First-principles data

We ran HSE06-D3(BJ)//r2SCAN+rVV10 with a ωB97M-V cluster correction on the reaction BH3(g) → BH2* + H* (dissociative adsorption) at the two atoms of one dimer (bare Si and bare Si) on otherwise H-covered Si(001)-2×1 (2.36 nm² cell) (remark: r2SCAN+rVV10 missed its lab check on barriers; a higher saddle may lie on the way; the saddle covers only a later part of the step) and found that its activation energy from the start of the reaction path is 0.00 eV, its transition-state energy relative to the separated reactants is -2.12 eV and its backward reaction barrier is 0.09 eV. When the reaction OH* + EtOH → OEt* + H2O (EtOH = ethanol) on amorphous HfO2 with 6.7 OH per nm² (1.19 nm² cell) is calculated with HSE06-D3(BJ)//r2SCAN+rVV10 (remark: r2SCAN+rVV10 missed its lab check on barriers; one patch of a glass that a learned potential made), the E_TS − E_IS, with the adsorbed state as initial state (IS) is 0.59 eV and the transition-state energy relative to the separated reactants is -0.58 eV. We ran r2SCAN+rVV10 on the reaction Br* + H* → HBr(g) (recombinative desorption) at two bonded surface atoms (Si-Br and Ge-H) on otherwise H-covered Si(110) (1.25 nm² cell) (remark: this method missed its lab check on barriers) and found that its forward reaction barrier, E_a,fwd is 2.40 eV, its reverse barrier height with respect to the products in their adsorbed state is 0.01 eV and its maximum uphill energy along the full pathway through desorption, from any state to any later one is 2.74 eV. We ran RPBE//r2SCAN+rVV10 on the reaction AsH3(g) → AsH2* + H* (dissociative adsorption) at neighbouring atoms of two dimers in one row (bare Ge and bare Ge) on clean Ge(001)-2×1 (2.56 nm² cell) (remark: r2SCAN+rVV10 missed its lab check on barriers) and found that its surface reaction barrier from the adsorbed reactant, E_act is 0.47 eV, its transition-state energy relative to the separated reactants is 0.28 eV and its backward reaction barrier is 1.07 eV. When the reaction O-H* + HfCpCl3 → O-Hf(C5H5)Cl2* + HCl (HfCpCl3 = trichloro(cyclopentadienyl)hafnium) on methylated amorphous SiO2 (a model of SiOCH), with 2.8 Si-CH3 and 1.4 OH per nm² (1.45 nm² cell) is calculated with ωB97M-V//r2SCAN+rVV10 (remark: r2SCAN+rVV10 missed its lab check on barriers; one patch of a glass that a learned potential made; the slab may have a lower form), the E_TS − E_IS, with the adsorbed state as initial state (IS) is 0.61 eV and the transition-state energy relative to the separated reactants is -0.28 eV. We ran ωB97M-V//r2SCAN+rVV10 on the reaction OH* + EtOH → OEt* + H2O (EtOH = ethanol) on model native oxide of Mo: a-MoO3, 4.1 OH nm⁻² (cell footprint 1.46 nm²) (remark: r2SCAN+rVV10 missed its lab check on barriers; one patch of a glass that a learned potential made) and found that its E_TS − E_IS, with the adsorbed state as initial state (IS) is 1.04 eV and its transition-state energy relative to the separated reactants is 0.02 eV. We ran HSE06-D3(BJ)//r2SCAN+rVV10 on the reaction SiH4(g) → SiH3* + H* (dissociative adsorption) at the two atoms of one dimer (bare Si and bare Si) on adsorbate-free Si0.75Ge0.25(001)-(2×1) (cell cross-section 2.41 nm² parallel to the surface) (remark: r2SCAN+rVV10 missed its lab check on barriers; one random arrangement of the alloy) and found that its surface reaction barrier from the adsorbed reactant, E_act is 0.34 eV, its transition-state energy relative to the separated reactants is -0.19 eV, its backward reaction barrier is 2.08 eV and its E_a,overall (largest energy increase from any state to a later one) is 0.34 eV. We ran ωB97M-V//r2SCAN+rVV10 on the reaction O-H* + Si2H6 → O-SiH2(SiH3)* + H2 on amorphous Si2N2O with surface coverages of 1.7 nm⁻² for NH2, 3.4 nm⁻² for OH and 3.4 nm⁻² for NH (cell footprint 1.18 nm²) (remark: r2SCAN+rVV10 missed its lab check on barriers; its edge-sharing tetrahedra may be unusually reactive; one patch of a glass that a learned potential made; the slab has a lower form) and found that its E_TS − E_IS, with the adsorbed state as initial state (IS) is 1.62 eV and its transition-state energy relative to the separated reactants is 1.06 eV. We ran r2SCAN+rVV10 on the reaction SiH3* → SiH2* + H* (further dissociation; following SiH4 → SiH3* + H*; the grafted Si is bonded to three Rh of the surface) on uncovered Rh(111) surface (cell cross-section 0.99 nm² parallel to the surface) (remark: not checked against measurements; a higher saddle may lie on the way; a ligand had already left the adsorbed group, unlike in the equation; r2SCAN+rVV10's magnetism here may be an artefact; the starting fragment isn't quite the equation's) and found that its forward reaction barrier, E_a,fwd is 0.44 eV and its backward reaction barrier is 0.25 eV. We ran HSE06-D3(BJ)//r2SCAN+rVV10 on the reaction MoO2(acac)* + H2 → MoHO2* + Hacac on β-Si3N4(0001) with 6.0 OH and 6.0 NH per nm², carrying the product of O-H* + MoO2(acac)2 → O-MoO2(acac)* + Hacac (1.50 nm² cell) (remark: not checked against measurements; the slab has a lower form) and found that its E_TS − E_IS, with the adsorbed state as initial state (IS) is 1.21 eV, its transition-state energy relative to the separated reactants is 1.15 eV, its ΔE_r for forming the adsorbed products from the non-interacting reactants is 0.73 eV, its overall reaction energy, separated reactants to separated products is 1.60 eV and its by-product desorption energy is 0.86 eV. When the reaction Al(CH3)3(g) → Al(CH3)2* + CH3* (dissociative adsorption) at two neighbouring top atoms (bare Si and bare Si) on otherwise H-covered 4H-SiC(0001) (0.98 nm² cell) is calculated with r2SCAN+rVV10 (remark: this method missed its lab check on barriers; a spin crossing wasn't calculated; no saddle was found), the activation energy from the start of the reaction path is 0.00 eV. When the reaction BH3(g) → BH2* + H* (dissociative adsorption) at the two atoms of one dimer (bare Ge and bare Ge) on clean Ge0.875Sn0.125(001)-(2×1) at the in-plane lattice constant of Ge (−1.9% strain) (cell cross-section 2.56 nm² parallel to the surface) is calculated with RPBE//r2SCAN+rVV10 (remark: r2SCAN+rVV10 missed its lab check on barriers; one random arrangement of the alloy), the surface reaction barrier from the adsorbed reactant, E_act is 0.20 eV and the transition-state energy relative to the separated reactants is -0.67 eV. When the etch step CHF3(g) → CHF2 (on 1 Ir) + F (on 1 Ir) (CHF3 breaking its C-F bond) on bare iridium (111) facet (simulation cell with a 1.02 nm² cross-section parallel to the surface) is calculated with rev-vdW-DF2//r2SCAN+rVV10 (remark: not checked against measurements; a structure isn't fully relaxed), the forward activation barrier starting from the adsorbed reactant is 1.84 eV, the transition-state energy relative to the separated reactants is 1.68 eV, the backward reaction barrier is 1.64 eV and the E_a,overall (largest rise from any state to a later one) is 1.84 eV. When the reaction Ti(NMe2)4 → C8H23N4Ti* + H* (by C-H scission; Ti(NMe2)4 = tetrakis(dimethylamido)titanium) on clean (0001) surface of ruthenium (cell footprint 1.01 nm²) is calculated with rev-vdW-DF2//r2SCAN+rVV10 (remark: r2SCAN+rVV10 missed its lab check on barriers; crowded by its periodic images), the E_TS − E_IS, with the adsorbed state as initial state (IS) is 0.37 eV and the transition-state energy relative to the separated reactants is -2.65 eV. We ran rev-vdW-DF2//r2SCAN+rVV10 on the reaction SiMe3(NMe2) → SiMe3* + NMe2* (SiMe3(NMe2) = (dimethylamino)trimethylsilane) on pristine TiN(100) (cell footprint 1.16 nm²) (remark: r2SCAN+rVV10 missed its lab check on barriers) and found that its E_TS − E_IS, with the adsorbed state as initial state (IS) is 1.24 eV and its transition-state energy relative to the separated reactants is 0.26 eV. We ran optB88-vdW//r2SCAN+rVV10 on the reaction [C7H18NSi]* + Hf(NMe2)4 → NMe2* + [C7H18NSi]Hf(NMe2)3* (Hf(NMe2)4 = tetrakis(dimethylamido)hafnium) at a full inhibitor layer of (diethylamino)trimethylsilane (bound by SiMe3(NEt2) → SiC7H18N* + ½ H2; 2.0 per nm²) on bare W(110) (1.48 nm² cell) (remark: not checked against measurements; an unconfirmed saddle; its electronic state is in doubt) and found that its E_TS − E_IS, with the adsorbed state as initial state (IS) is 2.40 eV. We ran optB88-vdW//r2SCAN+rVV10 on the reaction N-H* + RuCpEt(CO)2 → N-Ru(C5H5)(CO)2* + C2H6 (RuCpEt(CO)2 = dicarbonyl(cyclopentadienyl)(ethyl)ruthenium) on AlN(0001) fully covered by NH2 and NH3 in a 3:1 ratio, one per top Al site (cell footprint 1.00 nm²) (remark: r2SCAN+rVV10 missed its lab check on barriers; a lower path may exist; the polar slab has an unscreened field) and found that its E_TS − E_IS, with the adsorbed state as initial state (IS) is 2.82 eV and its transition-state energy relative to the separated reactants is 2.08 eV. When the etch step *AlCl2 + *Cl → AlCl3(g) (the Al is an adatom, and takes Cl from the terrace) on (110) surface of RuAl with 6.0 terrace Cl per nm² (simulation cell with a 1.00 nm² cross-section parallel to the surface) is calculated with RPBE//r2SCAN+rVV10 (remark: not checked against measurements; its electronic state is in doubt; r2SCAN+rVV10's magnetism here may be an artefact), the ΔE‡ is 0.07 eV and the effective activation energy E_a,eff (largest uphill climb from any state to a later one, desorption included) is 0.66 eV. When the reaction As-Se + H2O → As-OH + H-Se of one molecule with one As-Se bond in amorphous As2Se3 network (one site chosen for a low-lying TS, d(As–Se) = 2.52 Å, ∠As–Se–As = 87°, 3 Se on the attacked As, 2 As on the leaving Se) is calculated with r2SCAN+rVV10 (remark: barely checked against measurements; a learned potential made the glass; probably about 0.2 eV too low, to judge by coupled cluster on molecules), the E_TS − E(lowest state of the molecule beside the bond) is 0.65 eV. When the reaction Mo(cht)(CO)3 → C10H7MoO3* + H* (by C-H scission; Mo(cht)(CO)3 = tricarbonyl(cycloheptatriene)molybdenum) on bare Cu(111) (0.88 nm² cell) is calculated with RPBE//r2SCAN+rVV10 (remark: r2SCAN+rVV10 missed its lab check on barriers; crowded by its periodic images; the adsorbed molecule has a nearly broken bond), the E_TS − E_IS, with the adsorbed state as initial state (IS) is 0.90 eV. We ran ωB97M-V//r2SCAN+rVV10 on the reaction C4H12NOSi* + H2 → C4H13NOSi + H* at a full inhibitor layer of bis(dimethylamino)dimethylsilane (bound by SiMe2(NMe2)2 + H* → SiC4H12N* + C2H7N; 1.8 per nm²) on amorphous Al2O3 with 7.2 OH per nm² (1.11 nm² cell) (remark: r2SCAN+rVV10 missed its lab check on layers' densities and losses; an unconfirmed saddle; one patch of a glass that a learned potential made; the slab has a lower form) and found that its E_TS − E_IS, with the adsorbed state as initial state (IS) is 1.90 eV and its transition-state energy relative to the separated reactants is 1.75 eV. We ran RPBE//r2SCAN+rVV10 on the etch step *Pt + *F → PtF(g) (the Pt is an adatom, and takes F from the terrace) on Pt(111) with 0.9 F per nm² on its terrace (1.07 nm² cell) (remark: not checked against measurements; another form of the site takes a further ligand with no barrier; its electronic state is in doubt; the saddle may be that of another motion) and found that its ΔE‡ is 0.35 eV and its energy barrier of the back reaction from the adsorbed products is 1.44 eV. We ran rev-vdW-DF2//r2SCAN+rVV10 on the reaction AsH2C(CH3)3(g) → AsHC(CH3)3* + H* (dissociative adsorption; AsHC(CH3)3 goes to the Al atom and H to the As atom) at two bonded surface atoms (bare Al and bare As) on clean AlAs(110) (1.36 nm² cell) (remark: r2SCAN+rVV10 missed its lab check on barriers) and found that its surface reaction barrier from the adsorbed reactant, E_act is 1.15 eV, its transition-state energy relative to the separated reactants is 0.15 eV and its backward reaction barrier is 0.87 eV. We ran PBE0-D3(BJ) on r2SCAN+rVV10 geometries on the reaction Si-CH3 + H2O → Si-OH + CH4 of one molecule with one Si-CH3 bond in methylated silica glass (SiCOH) with three Si atoms per methyl group (simulation cell Si30C10O55H30) (for the bond that gave the lowest TS in the search) (remark: barely checked against measurements; the glass is a bond-switching model; probably about 0.2 eV too low, to judge by coupled cluster on molecules) and found that its E_TS − E(lowest state of the molecule beside the bond) is 1.85 eV. When the reaction 2 P (top layer) → P2(g) + a dimer vacancy (desorption of a group V dimer) at the two atoms of one dimer (bare P and bare P) on clean Si(001)-2×1 (2.36 nm² cell) is calculated with rev-vdW-DF2//r2SCAN+rVV10 (remark: not checked against measurements; a spin crossing wasn't calculated; its electronic state is in doubt; no saddle was found), the forward reaction barrier, E_a,fwd is 4.71 eV. We ran optB88-vdW//r2SCAN+rVV10 on the reaction HfI4 → HfI3* + I* on amorphous Ta2O5 with 4.7×10¹⁴ OH/cm² (cell footprint 1.27 nm²) (remark: r2SCAN+rVV10 missed its lab check on barriers; a lower path may exist; includes a surface proton's move; one patch of a glass that a learned potential made; the saddle covers only part of the step; the slab has a lower form) and found that its E_TS − E_IS, with the adsorbed state as initial state (IS) is 0.92 eV. We ran r2SCAN+rVV10 on the etch step *TiF2 + *O + HF(g) + H2O(g) → *TiF2-F + *O-H + H2O(g) (HF splitting its H-F bond over TiF2 and O, with H2O as the proton's relay) on fluorinated anatase TiO2(101), with 5.2 terminal F and 5.2 bridging F per nm² (simulation cell with a 1.16 nm² cross-section parallel to the surface) (remark: not checked against measurements; a higher saddle may lie on the way; the saddle covers only a later part of the step) and found that its forward activation barrier starting from the adsorbed reactant is 0.66 eV, its transition-state energy relative to the separated reactants is -0.31 eV and its effective activation energy E_a,eff (largest uphill climb from any state to a later one, desorption included) is 1.40 eV.